Computed values

We ran r²SCAN+rVV10 on orthorhombic KLa2Ti6Bi10 (Fmmm, orthorhombic) and found that its density is 8.64 g/cm3, its energy relative to the most stable decomposition products is 8 meV atom⁻¹, its E_coh is 3.92 eV per atom and its density of states at the Fermi level is 0.64 per eV per atom.

We ran GGA-PBEsol on Ti6Fe5In2 (Cmmm) and found that its density is 7.14 g/cm3, its energy relative to the most stable decomposition products is 43 meV atom⁻¹ and its density of states at the Fermi level is 0.53 per eV per atom.

When triclinic Ag3ZnIn (P-1, triclinic) is calculated with r²SCAN, the density is 9.45 g/cm3, the energy relative to the most stable decomposition products is 36 meV atom⁻¹, the E_coh is 2.51 eV per atom and the density of states at the Fermi level is 0.23 per eV per atom.

We ran r²SCAN on InHf3S6 (P-31m) and found that its density is 5.27 g/cm3, its energy relative to the most stable decomposition products is 34 meV atom⁻¹, its E_coh is 5.51 eV per atom and its density of states at the Fermi level is 0.31 per eV per atom.